Calculated properties

According to PBEsol+DMFT, a (001)-oriented orthorhombic CaNbO3 surface (5.5 Å slab) has a largest local d moment surviving at long times in the paramagnet of 0.335 Bohr magnetons, a maximum instantaneous local moment of a d shell of 1.481 Bohr magnetons and a quasiparticle mass enhancement of 1.406.